Calculated properties

SnO2 [I-4]
functional: MACE-MPA-0 (machine-learned potential)
formation energy per atom: -1.48 eV per atom
measured: SnO2 (P42/mnm): formation enthalpy -138.7 kcal/mol (298 K, CO/CO2 equilibrium)

tetragonal Cd2 Ru1 [P4/mmm, No. 123]
functional: rSCAN
net magnetic moment μ: 0.16 μB/atom

cubic Co1 Cu1 Ga1 Sc1 [F-43m, No. 216]
functional: HSE
remark: doubtful: a missing or small moment may come from starting with too little spin, or none
formation energy per atom: -0.19 eV per atom

Pt2CuB [Imma]
functional: r2SCAN+SOC
remark: doubtful: it includes the strain energy of another functional's geometry
formation energy per atom: -0.04 eV per atom

LaGaOSe2 [Pbcm]
functional: HSE12s+SOC
average volume per atom: 20.2 Å³/atom

tetragonal lanthanum(III) phosphate (LaPO4) [I4_1/a, No. 88]
functional: GGA-PBEsol
minimum optical phonon frequency ω_min at the Γ point (imaginary modes negative): 98.22 cm-1
average high-frequency dielectric constant: 3.814
polarization-averaged long-wavelength refractive index: 1.953
refractive index difference n_e − n_o: -0.001
measured: LaPO4 (monazite, P21/c): refractive index 1.84 (at 589 nm, greatest principal value)

hexagonal Co3 Mo2 Ni1 [P-6m2, No. 187]
functional: PET-OMat-S (machine-learned potential)
formation energy per atom: 0.19 eV per atom

hexagonal Li1 Pt2 Zn3 Zr3 [P-62m, No. 189], in the Zr3Pt2PdZn3 lattice
functional: GGA-PBEsol
electronic density of states near the Fermi level (within about 0.2 eV): 0.582 states/eV per atom

tetragonal Mg1 Ni1 O2 [P4/mmm, No. 123]
functional: r²SCAN
lattice parameter a: 2.966 Å
unit cell dimension c: 4.187 Å
density: 5.183 g/cm^3
average nearest-neighbor distance: 2.094 Å

orthorhombic Ca2 O4 Pt1 [Cmmm, No. 65]
functional: DFT-LDA
effective mass of electrons: 1.16 m₀

tetragonal ordered Si0.125Ge0.875 [P-4m2, No. 115]
functional: r²SCAN
formation energy per atom: 0.01 eV per atom

tetragonal Cu8 Ni1 Pt1 [P4/m, No. 83], (001) biaxial strain, ε = -0.8%
functional: EAM (force field)
remark: without LO-TO splitting
highest optical phonon frequency at Γ: 289 cm-1

Be2SSe [P-4m2], at 1.5 GPa
functional: r²SCAN
ΔV/V: -1.633 %

rhombohedral Cu3 La1 [R-3m, No. 166]
functional: GGA-PBEsol
average volume per atom: 18.1 Å³/atom

tetragonal Mg3 S4 Sn1 [P4/mmm, No. 123], +5.4% shear, axes [100] and [001]
functional: GGA-PBEsol
minimum optical phonon frequency ω_min at the Γ point (imaginary modes negative): 60.62 cm-1

2H-Si0.5Ge0.5, pressure: 2 GPa
functional: PET-MAD-S 1.6 (machine-learned potential)
minimum optical phonon frequency ω_min at the Γ point (imaginary modes negative): 78.83 cm-1

rhombohedral ordered Zn0.5Hg0.5TiO3 [R3, No. 146], +2.4% uniaxial strain parallel to [0001]
functional: DFT-LDA
strain-induced change in total energy: 3.176 meV per atom
longitudinal stress in uniaxial tension (+) or compression (−): 3.913 GPa

tetragonal Al1 Cu1 Ti2 [P4/mmm, No. 123]
functional: GGA-PBEsol
basal-plane resistivity scaling figure of merit (ρ_0λ): 6.151 10⁻¹⁶ Ω m²
product of resistivity and electron mean free path along the c direction: 14.06 10⁻¹⁶ Ω m²

trigonal Ga1 Ge1 In1 Te3 [P3m1, No. 156]
functional: r²SCAN
theoretical electronic band gap: 0.00 eV

rhombohedral F6 Hg1 Na3 [R3, No. 146], pressure: 16 GPa
functional: BLYP
remark: doubtful: a missing or small moment may come from starting with too little spin, or none
theoretical electronic band gap: 0.00 eV

trigonal Pt1 Rh2 [P-3m1, No. 164]
functional: GGA-PBEsol
bulk resistivity at room temperature: 6.7 uOhm cm

La2ZnO2 [I4/mmm]
functional: r²SCAN
electronic density of states near the Fermi level (within about 0.2 eV): 0.507 states/eV per atom
orientationally averaged unscreened plasma frequency: 3.447 eV
ħω_p,ab: 4.055 eV
Drude plasma energy ħω_p along the c axis: 1.663 eV
direction-averaged ρλ: 21.53 10⁻¹⁶ Ω m²
basal-plane resistivity scaling figure of merit (ρ_0λ): 16.01 10⁻¹⁶ Ω m²

RaMgBiH [P3m1]
functional: r²SCAN
minimum optical phonon frequency ω_min at the Γ point (imaginary modes negative): 66.15 cm-1

tetragonal Ag1 Ga1 Zr4 [I422, No. 97]
functional: GGA-PBEsol
basal-plane resistivity scaling figure of merit (ρ_0λ): 23.39 10⁻¹⁶ Ω m²
product of resistivity and electron mean free path along the c direction: 13.45 10⁻¹⁶ Ω m²
Voigt-Reuss-Hill Poisson ratio ν_VRH: 0.371
polycrystalline P-wave velocity: 4.619 km/s
shear sound speed (polycrystalline): 2.093 km/s
Debye temperature from elastic constants: 258.4 K